ordered Cd₀.₅Zn₀.₅S(110) surface (Pmn2₁), 6.8 Å film by N12-SX → VBM depth below vacuum 6.46 eV
Ti₄V₂C₃N₃ (P4mm), neutral vanadium vacancy (next to 5 C and 1 N), 48-atom cell by r²SCAN+D3(BJ)-ATM → DOS near EF (about ±0.4 eV) 0.373 states/eV per atom
Ga₄TeSeS₂ (Pm), 2D sheet, 3 layers by HISS (remark: doubtful) → E_vac − E_CBM 3.48 eV
Co₃Sn₄ (R3̄m) by GGA-PBEsol → lowest Γ-point phonon frequency excluding acoustic modes (imaginary reported as negative) 101.9 cm^-1
Ru3Co2Ni2 (R-3m) by MACE-MPA-0 (machine-learned potential) → volume per atom 12.4 Å³ per atom
Hf₂ZrNbS₈ (P3̄m1), P atom occupying a S lattice site (site 1 of 4), 1 in 24 by rVV10 → DOS near EF (about ±0.4 eV) 0.309 states/eV per atom
Pd₃Bi₂MnO₈ (P1̄), Cd atom occupying a Bi lattice site, 1 in 4 by r2SCAN meta-GGA → cell length a 5.498 Å, lattice constant b 5.911 Å, unit cell dimension c 6.483 Å, mean distance between the dopant and its 7 nearest neighbours 2.455 Å, volumetric strain based on volume per atom -2.583 %
Nb₁₀LiGa₇ (Cm), close pair by GGA-PBEsol → DOS near EF (about ±0.4 eV) 0.542 states/eV per atom
VRu₂Si (P4/mmm), Ti atom occupying a vanadium lattice site, 1 in 8 by GGA-PBEsol (remark: doubtful) → cell length a 4.148 Å, unit cell dimension c 2.955 Å, mean distance between the dopant and its 8 nearest neighbours 2.557 Å, volumetric strain based on volume per atom 0.491 %
ordered ScTe₀.₅Se₀.₅(112̄0) surface (P6₃/mmc), 3.9 Å film by HSE06 hybrid DFT (remark: doubtful: it includes the strain energy of another functional's geometry) → surface formation energy 0.55 J/m²
Tl₂PbI₄ (C2/m) by r2SCAN meta-GGA (remark: doubtful) → harmonic mean of the directional hole effective masses 0.939 m₀
Nb₂Cr₃C₂ (C2/m) by r²SCAN+rVV10 → DOS near EF (about ±0.4 eV) 0.594 states/eV per atom
CaIr₂Al₉ (P6/mmm), Cu atom occupying an Ir lattice site, 25% Cu by r²SCAN-L → DOS near EF (about ±0.4 eV) 0.260 states/eV per atom
TiVRuSn (F4̄3m), Mn atom occupying a Ru lattice site, 1 in 8 by GGA-PBEsol → DOS near EF (about ±0.4 eV) 0.452 states/eV per atom, electron spin polarization in an energy window around EF 20.49 %, cell spin magnetic moment 22.93 μB, largest local spin magnetic moment μ_spin 2.258 μB
ZrNbGe₂Sb₂ (P4mm), neutral Nb antisite on the Zr site, 24-atom cell by r2SCAN meta-GGA → mean outward displacement of first-shell atoms from the defect site -0.036 Å, largest host-atom relaxation distance 0.048 Å
LaYAuZn(110) surface (P4mm), 7.7 Å film by SCAN+rVV10 → electron work function 3.32 eV
HfCrAs (P31m), Fe atom occupying a Cr lattice site, 1 in 9 by r2SCAN meta-GGA (remark: doubtful: it includes the strain energy of another functional's geometry) → substitution energy E_sub 0.02 eV
RhCo₂(100) surface (P4/nmm), 5.2 Å film by GGA-PBEsol → mean distance to the closest neighbouring atom 2.373 Å, vertical distance between the film's topmost and bottommost nuclei 3.751 Å, smallest interatomic separation 2.283 Å
AsP₃ (R3), neutral As self-interstitial, 36-atom cell by r2SCAN meta-GGA → calculated largest energy gap near the Fermi level 0.289 eV, calculated gap between the highest occupied and lowest unoccupied levels 0.000 eV
CaScTaIr₂ (I4̄m2) by PET-MAD-S 1.6 (machine-learned potential) → G_Hill 31.51 GPa, VRH-averaged elastic modulus E 86.72 GPa, elastic constant C11 158.8 GPa, elastic constant C12 86.61 GPa, elastic constant C13 94.69 GPa, elastic constant C33 185.6 GPa
Au₆AgSn₈ (R3̄) by GGA-PBEsol → E_f -0.11 eV/atom
SnGe₂(100) surface (Imma), 8.4 Å film, hydrogen-capped by r2SCAN meta-GGA → film thickness t between the outermost non-hydrogen atom centers 6.511 Å, closest contact distance among atoms other than hydrogen 2.441 Å
CaScSe₂ (R3̄m) by GGA-PBEsol (remark: without LO-TO splitting) → ω_max(Γ) 246 cm^-1
Mg₂CdHgSe₄ (P3m1) by HSE06 hybrid DFT → cell length a 4.298 Å, unit cell dimension c 13.91 Å, density ρ 5.055 g/cc, mean distance to the closest neighbouring atom 2.612 Å, smallest interatomic separation 2.583 Å
Au2Ga2Sn (P63/mmc), Si substituting for Ga, 1 in 12 by TM → DOS near EF (about ±0.4 eV) 0.325 states/eV per atom
L12 PtNi₃, Zr atom occupying a Ni lattice site, 1 in 24 by GGA-PBEsol → DOS near EF (about ±0.4 eV) 1.499 states/eV per atom, electron spin polarization in an energy window around EF -45.19 %, cell spin magnetic moment 15.46 μB, largest local spin magnetic moment μ_spin 0.701 μB
1T-VS2 (P-3m1) by HISS → largest local spin magnetic moment μ_spin 1.158 μB
La₂Pt₄Al₃Si (P4̄m2), neutral Pt self-interstitial, 30-atom cell by GGA-PBEsol → DOS near EF (about ±0.4 eV) 0.557 states/eV per atom
AuAg4 (R-3m), (10-11) surface, 7.4 Å film by vdW-DF-C09 → DOS near EF (about ±0.2 eV) 0.267 states/eV per atom
Fe₄Pd₄Ni(100) surface (I4/mmm), 8.0 Å film by HSEsol (remark: doubtful: the cells may be in different spin or electronic states, so their differences needn't come from the stated change) → DOS near EF (about ±0.2 eV) 0.342 states/eV per atom, electron spin polarization in an energy window around EF -40.14 %
Mn2Hg5, (100) film, about 10 Å thick, with Ag for the outermost Hg by HSE06 hybrid DFT → net magnetic moment μ 1.29 μB per atom
CdZn₅SSe₅ (P3m1), neutral Se vacancy (site 5 of 5), 36-atom cell by r²SCAN+D3(BJ) → calculated largest energy gap near the Fermi level 1.610 eV, calculated gap between the highest occupied and lowest unoccupied levels 1.610 eV